DFT results

compound	system	functional	remark	result
adsorbed Mg cluster of size n = 4 on Cu(100)	most stable configuration found, no reaction with the surface	PBEsol	the same calculation in r2SCAN+rVV10 missed its lab check	Eb = [n E_adatom/slab − E_cluster/slab − (n − 1) E_slab]/n 0.08 eV; energy per atom above the bulk-metal reference -0.33 eV; per-atom atomization energy of the supported cluster, to free atoms and the bare surface 2.05 eV; energy to split into supported clusters of 2 and 2 atoms 0.09 eV
Ir_2 cluster on Ge(100)-(2×1) with H on both dimer atoms, one apiece	best structure found, including reacted configurations	HSE06+D3(BJ)//r2SCAN+rVV10	the same calculation in r2SCAN+rVV10 missed its lab check; it reacts with the surface, and a lower structure may well be missing	Eb = [n E_adatom/slab − E_cluster/slab − (n − 1) E_slab]/n 0.78 eV